Calculated properties

crystal & symmetry & system & functional & remark & result \\
\hline
Zn$_5$S$_4$Te & #82 & (100)-oriented surface, 8.7 Å thick & DFT (PBEsol) & - & surface energy σ 0.91 J/m² \\
V7Co & I4/mmm & (100) surface, 8.2 Å film & r2SCAN meta-GGA & - & surface energy σ 2.80 J/m² \\
Ag4Cu3 & R-3m & neutral Ag vacancy (next to 12 Ag), 28-atom cell & DFT (PBEsol) & - & average DOS within approximately ±0.4 eV of the Fermi level 0.277 states/eV per atom \\
NiCu$_2$Al$_2$ & - & (0001)-oriented film, thickness ≈ 10 Å, indices referred to the ordered cell & DFT-LDA & - & average DOS within approximately ±0.2 eV of the Fermi level 0.598 states/eV per atom \\
RaAg2SiSe4 & I222 & (001) surface, 12.5 Å film & HSE06 hybrid DFT & - & electron affinity (EA) 3.34 eV \\
TaNb$_2$MoS$_8$ & #187 & Sb dopant on a Ta site, on 1 of 4 sublattice sites & MS-PBEl & doubtful: it includes the strain energy of another functional's geometry & substitution energy 4.59 eV \\
Pt3AuZn2 & P4/mmm & (110) surface, 10.1 Å film & r2SCAN meta-GGA & - & surface energy σ 1.61 J/m² \\
YSi$_3$ & #139 & Ru dopant on an Y site (17-fold site), on 1 of 8 sublattice sites & r2SCAN+rVV10 & - & average DOS within approximately ±0.4 eV of the Fermi level 0.335 states/eV per atom \\
Mn$_2$ZnO$_6$ & #162 & (11$\bar{2}$0)-oriented surface, 9.6 Å thick & vdW-DF-cx & - & E$_{vac}$ − E$_F$ 6.38 eV \\
Sc5Se4S & Immm & (010) surface, 10.7 Å film & DFT (PBEsol) & - & E$_{vac}$ − E$_F$ 3.22 eV \\
ScSbS2 & C2/c & - & HSE06 hybrid DFT & - & formation energy from the elements -1.29 eV atom⁻¹ \\
CuPdCo$_8$Ni & #8 & - & PET-OMat-S (machine-learned potential) & - & VRH shear modulus G 81.60 GPa; Young's modulus (Voigt–Reuss–Hill average) 212.6 GPa; maximum zone-centre vibrational frequency of the computational cell 260.9 1/cm; ΔH$_{mix}$ relative to Pd$_2$Co$_8$Ni (C2/m) and Cu$_2$Co$_8$Ni (C2/m) -3.508 meV/atom; Voigt-Reuss-Hill Poisson ratio ν$_{VRH}$ 0.302; longitudinal sound speed in the polycrystalline material 5.573 km/s \\
Nb$_6$PdGa & #200 & - & AM05 & - & average DOS within approximately ±0.4 eV of the Fermi level 1.226 states/eV per atom \\
Y$_4$Au$_5$In & #123 & (110)-oriented surface, 10.0 Å thick & HSE03 & doubtful: it includes the strain energy of another functional's geometry & surface energy σ 0.89 J/m² \\
CaMg$_2$Zn$_9$ & #12 & Al dopant on a Zn site (site 2 of 3), on 1 of 27 sublattice sites & DFT-LDA & doubtful: it includes the strain energy of another functional's geometry & substitution energy 0.21 eV \\
Ca3Sb2S4Te2 & C2/m & neutral H interstitial, 33-atom cell & rVV10 & - & calculated maximum gap around the Fermi energy 0.671 eV; calculated HOMO-LUMO energy gap ΔE$_{HL}$ 0.000 eV \\